Calculated properties

[hybrid DFT (HSE06)] tetragonal zirconia: magnetic moment = 0.00 μB per atom
[r²SCAN+rVV10] CsInI3 in R-3: formation energy = -1.08 eV per atom